free-standing (011) slab of monoclinic (P21/c) HfO2 with 8 cation layers, bare
functional: r²SCAN+rVV10
remark: not checked against measurements; the k-mesh can miss a band edge
average ionization potential of the two surfaces: 6.35 eV
depth of the conduction band minimum below the vacuum level, averaged over both faces: 1.85 eV
computed bandgap (counting any surface states): 4.50 eV

unsupported (110) nanosheet comprising 4 cationic layers of orthorhombic Pbcn-Hf0.5Zr0.5O2, indexed on a 5.0 × 5.7 × 5.2 Å cell, Hf and Zr in alternate planes, bare
functional: HSE06 on r²SCAN+rVV10 geometries
remark: this method missed its lab check; the k-mesh can miss a band edge
ionization energy from the bulk VBM averaged over both surfaces: 7.62 eV

free-standing (110) slab of monoclinic (P21/c) ZrO2 with 8 cation layers, at -1.5% biaxial strain, bare
functional: one-shot HSE06 on r²SCAN+rVV10 orbitals and geometries
remark: not checked against measurements; the k-mesh can miss a band edge
average ionization potential of the two surfaces: 6.72 eV
depth of the conduction band minimum below the vacuum level, averaged over both faces: 1.43 eV
computed bandgap (counting any surface states): 5.30 eV